Simulation summary

O2-based thermal ALD of ruthenium from [Ru(acac)2(CO)2] on Ru(10-11), doses: 10 Pa for 2 s then 100 Pa for 10 s, with 5 s purges, acac: acetylacetonate by a mean-field microkinetic model on rev-vdW-DF2 (worse than guessing on published processes) (remark: this model missed its lab check; the precursor already loosens a ligand as it lands; the model has no sink for the precursor's carbon, so any that stays limits growth; no sign that the precursor is stable; saturation is unsure, as dense layers rebuild the surface; rests on which adsorbates are assumed to crowd each other; the precursor may go on decomposing, so the real window may end far lower; the film may be impure) => highest temperature of the ALD window (scanned from 50 to 400 °C) 400 °C